Computed values

crystal & space group & theory & remark & result \\
\hline
NiCo₂Sn₂ & P6̄m2 & MS2 & not the ground state & density of states within about 0.2 eV of the Fermi energy 0.557 states/eV per atom; spin polarisation near the Fermi level -30.80 %; highest spin moment of any atom 1.412 μB \\
Y2ZnC & P63/mmc & PBEsol & - & density of states within about 0.2 eV of the Fermi energy 0.982 states/eV per atom; Hill shear modulus 16.35 GPa; VRH Young's modulus 45.45 GPa; C11 119.7 GPa; C12 48.31 GPa; C13 57.17 GPa \\